First-principles data

formula & symmetry & method & onset of direct absorption at 1 per μm [eV] & calculated onset above band gap [eV] & onset of direct absorption at 10 per μm [eV] & direct absorption at 589 nm [per μm] & efficiency of an ideal solar cell 0.5 μm thick by direct absorption [%] \\
\hline
LiB(OH)$_{4}$ & Pbca & r2SCAN shifted to the HSE06 gap & 8.16 & 0.60 & 8.59 & 0.00 & 0.0 \\
Rb$_{4}$AtBr$_{3}$ & Cmmm & r2SCAN+rVV10 shifted to the HSE06 gap & 4.67 & 0.24 & 5.68 & 0.00 & 0.0 \\
LiCa$_{3}$SbO$_{6}$ & R$\bar{3}$c & r2SCAN shifted to the HSE06 gap & 5.94 & 0.47 & 6.58 & 0.00 & 0.0 \\
ordered Mg$_{0.25}$Zn$_{0.75}$CO$_{3}$ & R$\bar{3}$ & r2SCAN shifted to the HSE06 gap & 7.03 & 1.05 & 7.37 & 0.00 & 0.0 \\
SrHg$_{2}$O$_{2}$Cl$_{2}$ & P2$_{1}$/c & r2SCAN shifted to the HSE06 gap & 3.59 & 0.50 & 4.46 & 0.00 & 1.4 \\
C$_{8}$H$_{12}$CuN$_{6}$O$_{6}$ & P$\bar{1}$ & r2SCAN+rVV10 shifted to the HSE06 gap & 3.52 & 0.33 & 4.08 & 0.00 & 1.1 \\
AgHfO(PO4) & C2/c & r2SCAN shifted to the HSE06 gap & 5.32 & 0.70 & 6.01 & 0.00 & 0.0 \\
CaGaTaO5 & C2/c & r2SCAN shifted to the HSE06 gap & 5.65 & 0.34 & 6.12 & 0.00 & 0.0 \\
KMoO$_{3}$(IO$_{3}$) & P2$_{1}$/c & r2SCAN shifted to the HSE06 gap & 4.44 & 0.09 & 4.67 & 0.00 & 0.0 \\
Li$_{3}$Tl$_{2}$I$_{5}$ & C2/m & r2SCAN+rVV10 shifted to the HSE06 gap & 3.93 & 0.28 & 4.37 & 0.00 & 0.2 \\
RaFe$_{2}$(P$_{2}$O$_{7}$)$_{2}$ & P$\bar{1}$ & r2SCAN+U shifted to the HSE06 gap & 4.18 & 0.06 & 4.29 & 0.00 & 0.0 \\
MnGa$_{2}$Cl$_{4}$ & Pbam & r2SCAN+U+rVV10 shifted to the HSE06 gap & 3.39 & 0.14 & 4.20 & 0.00 & 1.8 \\